First-principles data

| compound | space group | system | functional | remark | result |
|---|---|---|---|---|---|
| Ga1 P1 | - | nitrogen atom occupying a phosphorus lattice site complexed with a sulfur atom occupying a phosphorus lattice site, charge 0, spin 1/2, about Cs symmetry, nucleus: N with 4 Ga at 2.03 to 2.05 Å, part of the defect, 2.05 Å from the atom with the most spin | HSE | this charge is never the stable one | isotropic hyperfine parameter A_iso of ¹⁴N 155 MHz; ¹⁴N anisotropic hyperfine constant b (A∥ = a + 2b) 1.47 MHz; CQ(¹⁴N) -0.22 MHz; asymmetry parameter η 0.03; atomic spin population (Voronoi partitioning) 0.095 electrons; atomic s spin population ρs (PAW sphere) 0.047 electrons |
| reaction SiH2I2* → SiH2I* + I* on Si-terminated Mo3Si(110) precovered with 3.7 N(CH3)2 per nm² | - | 1.35 nm² cell | r²SCAN+rVV10//rev-vdW-DF2 | the same calculation in rev-vdW-DF2 missed its lab check on clean surfaces' barriers; the layer rearranges into a higher form than its reference, and a lower one may exist; the search may have missed a lower arrangement of the layer | activation barrier relative to the adsorbed reactant 0.11 eV; activation energy of the reverse reaction from the separately adsorbed products 0.56 eV; transition-state destabilization relative to the clean surface, both energies referenced to the gas (positive = less stable) 0.40 eV |
| zinc-blende ZnS | F-43m | aluminum atom occupying a zinc lattice site complexed with a zinc-site vacancy, in the lowest form on its migration path | GGA-PBEsol | not checked against measurements | relaxation volume at charge -1, Fermi level at the top of the valence band -10.5 Å3; relaxation volume of the defect with charge -1, electron chemical potential at the CBM -19.3 Å3 |
| aqueous-phase scission of the silicon–nitrogen bond in SiF3-N(CH3)SiH3 (a molecular model for SiCN) by HF | - | 3 further explicit waters, etchant at 1 mol/L, associative path | ωB97M-V/C-PCM//B3LYP-D4 | this method missed its lab check; the change with temperature is unreliable; ωB97M-V's Si-N barriers are far below those from measured etch rates | lg(k/s⁻¹) per bond from Eyring theory at 80 °C and c(etchant) = 1 mol/L 4.5 |
| Ru | P63/mmc | interstitial-substitutional C-P pair (P on the Ru site), 96-site supercell | RPBE on rescaled r²SCAN geometries | not checked against measurements; the interaction reaches far, so further shells and periodic images may matter | Eb of the most stable configuration found (Eb > 0 for attraction) 0.321 eV |
| uncoated NiAl(110) substrate | - | ordered monolayer of the phosphonic acid C6H2F5O3P (R-PO(OH)2 → RPO3H* + ½ H2, R = pentafluorophenyl), 3.46 molecules per nm², 2 per cell | BEEF-vdW on rev-vdW-DF2 geometries | this kind of calculation missed its lab check; such changes were mostly too negative | work function shift ΔΦ on coating -0.28 eV |
| Cu diffusion along the coincidence interface of Ru(0001) with N-terminated TiN(111) | - | matched at 16:13 surface cells, rotated by 13.9°, TiN strained by 0.3% and 0.3% | r²SCAN | this method missed its lab check; an idealized interface; not relaxed in its magnetic state | Em of the Cu–vacancy complex on Ru sites, ∥ [2-1-10] 2.23 eV; Em of the Cu–vacancy complex on Ru sites, ∥ [01-10] 2.23 eV |
| amorphous InGaZnO4 (cooled at 3 K/ps) | - | O atom (neighbours Ga at 1.77 Å (which has 3 O), Ga at 1.83 Å (4 O), Zn at 2.08 Å (5 O); 3.12 Å from the defect) at an O vacancy (charge +2; the missing O was bonded to 1 In, 1 Ga and 1 Zn; nearest metals In at 2.1 Å, Ga at 2.4 Å, Zn at 2.7 Å, Ga at 3.6 Å and Ga at 3.7 Å) | LAK ΔSCF on r²SCAN geometries | not checked against measurements; a learned potential made the glass; includes a lasting rearrangement of the glass; without the cell's charged background, about 0.2 eV higher per unit of positive charge | core-electron binding energy shift ΔCEBE of O 1s from the O mean in the defect-free film 1.24 eV |
| reaction Co(tmeda)Cl2* + SiH3* → Co(tmeda)Cl* + SiH3Cl* on Co/Si-terminated CoSi2(110) | - | tmeda: tetramethylethylenediamine | optB88-vdW//rev-vdW-DF2 | this method puts whole depositions too far uphill | reaction energy for separately adsorbed reactants and products 0.21 eV |
| Pd2 Si1 | P-62m | freestanding 1.68 nm thick membrane with (10-10) surface orientation, made, 21 atomic layers, both faces Pd-terminated and cut 0.34 Å above the next Si layer | r²SCAN | - | g(EF), electronic density of states per atom at the Fermi level 0.201 states/(eV atom) |
| Wulff-shaped particle of θ (C2/m) Al2O3 | - | bare, from bulk and surface energies alone | LDA on r²SCAN+rVV10 geometries | the same calculation in r2SCAN+rVV10 missed its lab check | equivalent sphere diameter below which it is more stable than the α (corundum, R-3c) phase (at that phase's density) 2.6 nm |
| reaction Al(CH3)3Cl* + ZrCpCl2* → Zr(CH3)CpCl2* + Al(CH3)2Cl* on Al-terminated D023-ZrAl3(110) | - | - | rev-vdW-DF2 | this method missed its lab check | barrier height from the separately adsorbed reactants 1.03 eV |